First-principles data

vanadium phosphide V₅P₆ (Cmmm) | PET-OMat-S (machine-learned potential) | average volume per atom 13 Å^3/atom
Pd₃Ni₃GeSi₅ (P4mm), -3.6% strain along [110], no Poisson relaxation | MGGAC | calculated VBM–CBM gap 0.0 eV
C4H12Br4FeP (F-43m) | DSH | net magnetic moment μ 0.2 μ_B/atom
indium gold bismuth antimonide In₂Au₄BiSb (Amm2) | HSE06 | calculated VBM–CBM gap 0.0 eV
intermetallic RuCu₃Al₃ (R3m) | SevenNet-l3i5 (machine-learned potential) | average volume per atom 14 Å^3/atom
LiIn₃P₂Te₂ (P-4m2) | PET-MAD-S 1.6+D3(BJ) (machine-learned potential) | ΔE_f -0.6 eV atom⁻¹
In₃GaPAs₃ (Cm) | PET-OMAD-S (machine-learned potential) | ΔE_f -0.2 eV atom⁻¹
intermetallic V₂MoAl (P4₂/mmc), uniaxial strain ∥ [110]: -1.5% | MS-PBEl | N(E) within ~0.2 eV of E_F 1.291 states/eV per atom
titanium aluminum tantalum oxide TiAlTa₂O₈ (I-4) | GGA-PBEsol | N(E) within ~0.4 eV of E_F 0.402 states/eV per atom | spin polarization near the Fermi level 45.31 % | largest on-site spin moment 0.532 μ_B
intermetallic Pt₇Ni₂ (P-31m), ferromagnetic order | PBEsol+SOC | net magnetic moment μ 0.3 μ_B/atom
Nb₂WSi₃C₆ (P3m1), uniaxial strain ∥ [1-100]: -2% | r²SCAN | N(E) within ~0.4 eV of E_F 0.270 states/eV per atom | E_strain 4.780 meV/atom | longitudinal stress in uniaxial tension (+) or compression (−) -6.428 GPa
In₅AlAs₄Sb₂ (P3m1) | SG4 | calculated VBM–CBM gap 0.0 eV
BaTaO3 (Pm-3m) | OFR2 | N(E) within ~0.2 eV of E_F 0.234 states/eV per atom
intermetallic TaRuCoGa (F-43m), biaxially strained by -2% in the (111) plane | PBEsol+SOC | N(E) within ~0.2 eV of E_F 0.574 states/eV per atom | largest on-site spin moment 0.737 μ_B | highest atom-resolved orbital moment m_L in absolute value 0.033 μ_B
intermetallic Ti₄FeAu₃ (P4/mmm) | MACE-MPA-0 (machine-learned potential) | elastic constant C44 59.86 GPa | ν_H 0.369 | isotropic aggregate V_P 4.153 km s⁻¹ | transverse acoustic velocity v_T in polycrystalline form 1.894 km s⁻¹ | Debye temperature Θ_D from the average sound velocity 251.5 K
potassium cerium silver sulfide K₂CeAg₂S₄ (C2/m), uniaxial strain ∥ [001]: -3% | r²SCAN | length of lattice vector a 14.99 Å | lattice constant b 4.155 Å | unit-cell parameter c 7.419 Å | density ρ 4.296 g/cm^3 | average nearest-neighbor distance ⟨d_NN⟩ 2.698 Å | smallest first-neighbour distance of cerium 2.768 Å
PdCo3SiGe3 (Cm) | r2SCAN+rVV10 | N(E) within ~0.2 eV of E_F 0.515 states/eV per atom
zirconium ruthenium antimonide ZrRuSb (P31m) | AM05 | N(E) within ~0.2 eV of E_F 0.503 states/eV per atom
beta1-Cu₃Al (Fm-3m) | WC | N(E) within ~0.2 eV of E_F 0.267 states/eV per atom | mean Fermi velocity ⟨v_F⟩ 11.76 10⁵ m/s
PtNi7Ge4 (P-3m1) | GGA-PBEsol | ΔE_f -0.3 eV atom⁻¹
Cu₂MnSiSSe₃ (Cm) | PET-OMat-S (machine-learned potential) | ΔE_f -0.4 eV atom⁻¹
Sc₂S₂Se (R-3m) | r2SCAN+D3(BJ) | bulk elastic modulus 41 GPa
rubidium potassium titanium chloride RbKTiCl₆ (I-4), using the RbKZrCl₆ cell parameters | HLE16 (remark: doubtful) | reciprocal of the direction-averaged inverse hole effective mass 4.477 m_0
Al₈SiCN₄S₂ (Amm2), -4.5% strain along [100], no Poisson relaxation | HSE06 | calculated VBM–CBM gap 0.0 eV